HSE06 gives tetragonal Ba₂HgWO₆ (space group I4/m, #87) a calculated band-gap energy of 3.41 eV.
r2SCAN gives ScAgH (space group P4/nmm) a minimum eigenvalue of the electron-phonon resistivity tensor ρ_e-ph at 300 K of 12.57 μΩ-cm, an electrical resistivity anisotropy ratio (max/min) of 1.51, a ρ_ph(77 K) from Ziman's formula with r2SCAN of 2.13 μΩ-cm, a temperature coefficient of the phonon-limited resistivity at 300 K in r2SCAN of 0.39 % per K, a r2SCAN Drude scattering time τ at 300 K of 16.9 fs and a plasma energy ħω_p (r2SCAN) of 4.52 eV.